Calculated properties

1. gaseous Ni(OOH)Cp: PBE0-D3(BJ)//ωB97X-D3(BJ) (remark: the singlet is spin-contaminated, so the true gap may be twice this) energy of the singlet relative to the triplet 29.8 kJ/mol